Q: What does r2SCAN+U give for Ra2CoPoO6 (space group No. 225) (remark: the magnetic order is undecided)?
A: The largest atomic moment is 2.57 μB, the magnetisation is 0.00 T and the size of the spin polarisation at Fermi level is 0.0 %.

Experiment gives MoO2 (P21/c) a density of 6470 kg/m³ (298 K) and a cohesive energy of 6.03 eV per atom (atomization enthalpy at 298 K, from measured heats, thermochemical cycle).
Task: estimate the PBE result for molybdenum dioxide (space group No. 160).
Answer: density 5.16 g/cm³, energy above competing phases 25 meV/atom and cohesive energy 6.08 eV/atom

Task: estimate the r²SCAN result for Ag4MoO4 (space group No. 115) (without spin polarization).
Answer: formation energy -0.97 eV per atom

Q: What does r²SCAN give for Gd4B3C4 (space group No. 10)?
A: The net magnetic moment is 2.56 μB per atom.

Task: estimate the r²SCAN result for MnCuP (space group Pnma).
Answer: density 6.15 g/cm³, cohesive energy 3.88 eV/atom and states at Fermi level 0.02 per eV per atom

Q: What does HSE06 give for ThNI (space group P4/nmm)?
A: The computed least direct gap is 3.61 eV.

Task: estimate the r²SCAN result for sodium gallium hydride (space group No. 63).
Answer: density 2.06 g/cm³ and cohesive energy 2.37 eV/atom

Q: What does r²SCAN give for Li2LaPd2As2 (space group No. 166)?
A: The density is 6.74 g/cm³, the energy above competing phases is -23 meV/atom, the cohesive energy is 4.02 eV/atom and the states at Fermi level is 0.21 per eV per atom.

Q: What does PBE give for Tm3Ag7In2 (space group No. 164)?
A: The formation energy is -0.31 eV per atom.

Q: What does r²SCAN give for K3Cu8S8 (space group No. 44)?
A: The volume is 18.7 Å³ per atom.

Task: estimate the rev-vdW-DF2 result for hydrogen chloride (space group No. 36).
Answer: net magnetic moment 0.00 μB per atom

As measured, HBO2 (phase not stated) has a formation enthalpy of -794.25 kJ/mol (298.15 K).
Task: estimate the r²SCAN result for metaboric acid (space group No. 146).
Answer: formation energy -1.97 eV per atom

Task: estimate the r²SCAN result for Fe2ReAl (space group No. 123).
Answer: net magnetic moment 0.00 μB per atom

Task: estimate the r2SCANh result for Co3TaSe4 (space group No. 215).
Answer: volume 22.7 Å³ per atom

Task: estimate the HSE06 result for Mg5TeO6(TeO3)2 (space group No. 146).
Answer: computed least direct gap 5.07 eV

Q: What does r²SCAN give for Li4Mn2P3 (space group No. 21)?
A: The density is 2.62 g/cm³, the energy above competing phases is 33 meV/atom and the states at Fermi level is 0.20 per eV per atom.

Q: What does r2SCAN+U give for NaLaFeO4 (space group No. 129)?
A: The computed band gap is 0.00 eV.

Q: What does a learned potential, on a structure that the potential relaxed and DFT didn't give for RbAg2F7 (space group No. 5)?
A: The volume by a learned potential, on a structure that it relaxed and DFT didn't is 16.37 Å³ per atom, the formation energy by a learned potential, on a structure that it relaxed and DFT didn't is -1.373 eV per atom and the energy above rivals by a learned potential, on a structure that it relaxed and DFT didn't is 39 meV per atom.

Q: What does r²SCAN give for LiPdGaF6 (space group No. 163)?
A: The net magnetic moment is 0.00 μB per atom.

Q: What does r2SCAN+rVV10 give for Li3CrCl6 (space group No. 12) (remark: the magnetic order is undecided)?
A: The largest atomic moment is 2.70 μB, the magnetisation is 0.00 T and the lead of parallel spins over the best other order is 0.0 meV per magnetic atom.

Q: What does PBE0 give for YAlF6 (space group No. 91)?
A: The computed least direct gap is 10.24 eV, the density is 2.46 g/cm³ and the energy above competing phases is 52 meV/atom.

Q: What does r²SCAN give for NaVI3 (space group R-3)?
A: The computed least direct gap is 2.17 eV.

Task: estimate the r²SCAN result for Mg3ReN4 (space group I-42m).
Answer: formation energy -0.72 eV per atom

Task: estimate the PBE result for lutetium tungstate (space group No. 115).
Answer: net magnetic moment 0.00 μB per atom

Task: estimate the PBE result for Cu3O4 (space group No. 227).
Answer: formation energy -0.42 eV per atom

Task: estimate the r²SCAN result for V4FeGe3 (space group No. 140).
Answer: formation energy -0.35 eV per atom

Q: What does PBE give for TiBH (space group R-3m)?
A: The volume is 7.9 Å³ per atom.

Task: estimate the rev-vdW-DF2 result for α-titanium nitride iodide.
Answer: formation energy -1.26 eV per atom

Q: What does PBE give for Co2NiPdN (space group No. 123)?
A: The density is 8.97 g/cm³, the energy above competing phases is 38 meV/atom, the cohesive energy is 4.73 eV/atom and the states at Fermi level is 1.27 per eV per atom.

Q: What does r2SCAN+U give for NaGdTi2O6 (space group Pmn21)?
A: The computed band gap is 2.95 eV.

Task: estimate the r²SCAN result for calcium (space group No. 213).
Answer: net magnetic moment 0.00 μB per atom

Task: estimate the r²SCAN result for Co2Be (space group Fd-3m).
Answer: density 7.37 g/cm³, energy above competing phases 102 meV/atom, cohesive energy 4.43 eV/atom and states at Fermi level 0.63 per eV per atom